DFT results

Task: estimate the HSE12s result for a (100)-oriented ordered ZnS₀.₄Te₀.₆ surface (I4̄m2) (6.2 Å film) (remark: doubtful: the cells may differ in a second way, such as a distortion that only some of them made, so their differences needn't come from the stated change).
Answer: electron affinity χ 3.37 eV

Task: estimate the mBEEF result for a (100)-oriented GaAlNAs surface (Pmn2₁) (5.2 Å film).
Answer: electron affinity χ 4.21 eV